Crystal, Symmetry, Theory, NLO coefficient d_powder [pm/V], Largest nonlinear optical coefficient d with fundamental and second harmonic polarised in the same direction [pm/V], Miller's rule coefficient Δ [pm/V]
lithium thioantimonite (Li3SbS3), No. 33, r2SCAN, 2.32, 3.89, 0.035